GePt3Si4Y2 (No. 115)
functional: r²SCAN
occupation n_4d per Y atom: 2.2
occupied Y 4d band centre relative to EF: -3.05 eV
occupation n_5d per Pt atom: 8.9
occupied Pt 5d band centre relative to EF: -4.77 eV
occupation n_4s per Ge atom: 1.4
occupied Ge 4s band centre relative to EF: -8.93 eV

CNiPdSc2 (No. 123)
functional: r²SCAN
occupation n_3d per Sc atom: 1.8
occupied Sc 3d band centre relative to EF: -2.48 eV
occupation n_3d per Ni atom: 8.6
occupied Ni 3d band centre relative to EF: -2.52 eV
occupation n_4d per Pd atom: 9.4
occupied Pd 4d band centre relative to EF: -3.17 eV

CoPtZnZr (No. 216)
functional: r²SCAN
occupation n_3d per Zn atom: 10
occupied Zn 3d band centre relative to EF: -7.16 eV

AlLuO3 (No. 167)
functional: r²SCAN
occupation n_5d per Lu atom: 1.2
occupied Lu 5d band center relative to the valence band maximum: -2.92 eV
occupation n_4f per Lu atom: 14
occupied Lu 4f band center relative to the valence band maximum: -2.24 eV
occupation n_3p per Al atom: 0.7
occupied Al 3p band center relative to the valence band maximum: -4.12 eV

BrISn (No. 156)
functional: r2SCAN+rVV10
occupation n_5s per Sn atom: 2.0
occupied Sn 5s band center relative to the valence band maximum: -5.18 eV
occupation n_5p per Sn atom: 1.6
occupation n_5p per I atom: 5.2
occupied I 5p band center relative to the valence band maximum: -1.95 eV
occupation n_4p per Br atom: 5.3

Co3FeIr (No. 12)
functional: r²SCAN
occupation n_3d per Fe atom: 6.6
occupied Fe 3d band centre relative to EF: -3.07 eV
occupation n_3d per Co atom: 7.7
occupied Co 3d band centre relative to EF: -2.86 eV
occupation n_5d per Ir atom: 8.1
occupied Ir 5d band centre relative to EF: -3.47 eV

CrB3 (R-3m)
functional: r²SCAN
occupation n_3d per Cr atom: 5.0
occupied Cr 3d band center relative to the valence band maximum: -2.61 eV
occupation n_2p per B atom: 2.5
occupied B 2p band center relative to the valence band maximum: -4.46 eV

Cu2Mg8Zn (No. 71)
functional: r²SCAN
occupation n_3d per Cu atom: 9.9
occupied Cu 3d band centre relative to EF: -3.21 eV
occupation n_3d per Zn atom: 10
occupied Zn 3d band centre relative to EF: -7.49 eV

C20H16 (P-1)
functional: r2SCAN+rVV10
occupation n_2p per C atom: 3.1
occupied C 2p band center relative to the valence band maximum: -4.97 eV
occupation n_1s per H atom: 0.7
occupied H 1s band center relative to the valence band maximum: -5.68 eV

F8LaSb (No. 11)
functional: r²SCAN
occupation n_5d per La atom: 0.9
occupied La 5d band center relative to the valence band maximum: -1.96 eV
occupation n_4f per La atom: 0.2
occupied La 4f band center relative to the valence band maximum: -1.04 eV
occupation n_5s per Sb atom: 0.6
occupied Sb 5s band center relative to the valence band maximum: -7.72 eV

BBrC20F14 (No. 2)
functional: r2SCAN+rVV10
occupation n_2p per B atom: 1.6
occupied B 2p band center relative to the valence band maximum: -3.87 eV
occupation n_2p per C atom: 2.4
occupied C 2p band center relative to the valence band maximum: -5.69 eV
occupation n_4p per Br atom: 5.1
occupied Br 4p band center relative to the valence band maximum: -2.38 eV

Y4AgC2 (Cmcm)
functional: r²SCAN
occupation n_4d per Y atom: 1.9
occupation n_4d per Ag atom: 9.7
occupied Ag 4d band centre relative to EF: -5.30 eV
occupation n_2p per C atom: 3.4
occupied C 2p band centre relative to EF: -1.53 eV